DFT results

tetragonal PbSiP2 [I-42d, no. 122] was studied in LDA (VWN), where its electronic density of states near the Fermi level (within about 0.2 eV) equals 0.027 states/eV per atom.
Within PBEsol, monoclinic indium gallium aluminum antimonide InGaAlSb3 [Cc, no. 9] is found to have an average electron effective mass of 0.02 m_0.
Within PBEsol, KCaBr3 [Cmcm] (-2.25% biaxial strain in the (001) plane, other dimensions held) is found to have an E_strained − E_unstrained of 4.739 meV per atom and an average in-plane normal stress (+ tensile, − compressive) of -1.144 GPa.
Within HSE06, monoclinic Mg2Hg4Se5S [Cm, no. 8] is found to have a V/N of 28 A^3/atom.